Calculated properties

[r2SCAN+U] Fe2SiO4 in R-3, no. 148, absolute temperature 300 K: frequency below which heat is carried (50%) = 100 cm-1, frequency below which heat is carried (90%) = 256 cm-1
[HSE] Ba2CoSbO6 in C2/m, no. 12: calculated least direct gap = 2.63 eV, calculated band gap with spin-orbit coupling = 2.62 eV
[r²SCAN] Mg2MnTi2S6 in C2/m, no. 12: universal anisotropy index = 0.09
[r²SCAN] YMg9Au3 in C2/m, no. 12: electrons outside the atoms per formula unit = 0.29
[r2SCAN+rVV10 with HSE06 band edges] Bi2S3(100) on YInO3(11-20): conduction offset (film less substrate) = -1.24 eV
[r2SCAN + SOC] K2PtAs2 in Cmcm, no. 63 (remark: The undoped crystal's own electrons and holes change the coefficient by 10 μV/K or more up to 10¹⁸ per cm³ at 300 K, up to 10²⁰ at 600 K and up to 10²⁰ at 900 K, and the second set's often at heavier doping and lower temperature too. Those values, of which some even have their sign reversed, hang on the gap, and on giving electrons and holes the same relaxation time. r2SCAN usually makes a gap too narrow): undoped Seebeck coefficient (c, 300 K) = 647 μV/K, undoped Seebeck coefficient (c, 600 K) = 386 μV/K
[r²SCAN] Pd8PtSb2 in Immm, no. 71: field gradient Vzz (Pt) = -2.17 ×10²¹ V/m², field gradient's asymmetry (Pt) = 0.69
[r2SCAN+rVV10] YScC in P3m1: net magnetic moment = 0.0 μB per atom
[GW (G0W0@r2SCAN)] CuInHfS3 in Cmcm, no. 63: calculated least direct gap = 1.74 eV, quasiparticle weight at valence top = 0.73, quasiparticle weight at conduction bottom = 0.76, calculated band gap with spin-orbit coupling = 1.72 eV, calculated least direct gap with spin-orbit coupling = 1.74 eV
[r²SCAN] Hf2AuIn in P4/mmm, no. 123, Mössbauer signal from 197Au nuclei: quadrupole splitting (Au) = -2.38 mm/s, field gradient Vzz (Au) = -22.5 ×10²¹ V/m², field gradient's asymmetry (Au) = 0.00
[r2SCAN + SOC] Hf4Fe5Al in P4/mmm, no. 123: orbital moments (spins along c, Al) = -0.004 μB, orbital moments (spins along a, Al) = -0.004 μB
[r2SCAN + SOC] CsFe(SO4)2 in P-3m1, no. 164: orbital moments (spins along a, Fe) = 0.014 μB, orbital moments (spins along [0.27 0.54 1], Fe) = 0.015 μB
[r2SCAN+rVV10] C12H10Cl2HgN2O4 in P-1, no. 2: quadrupole coupling size (Hg) = 92.5 MHz, highest NQR line (Hg) = 50.4 MHz
[r²SCAN] Sr2LaMg2In2 in R-3m, no. 166: field gradient Vzz (Sr) = 0.28 ×10²¹ V/m², field gradient's asymmetry (Sr) = 0.00, quadrupole coupling size (Sr) = 2.03 MHz, highest NQR line (Sr) = 0.338 MHz, field gradient Vzz (La) = 0.60 ×10²¹ V/m², field gradient's asymmetry (La) = 0.00
[r2SCAN+U] BaV(PO4)2 in C2/m, no. 12: rms displacement at 298 K (Ba, a) = 0.107 Å, rms displacement at 298 K (Ba, b) = 0.113 Å, rms displacement at 298 K (Ba, c) = 0.081 Å, rms displacement at 298 K (V, a) = 0.069 Å, rms displacement at 298 K (V, b) = 0.063 Å, rms displacement at 298 K (V, c) = 0.074 Å
[r2SCAN+U with HSE06's shift] melt-quenched amorphous (SiO2)0.969(La2O3)0.031 (remark: a learned potential made the glass): calculated Tauc gap = 6.949 eV, refractive index at 633 nm = 1.476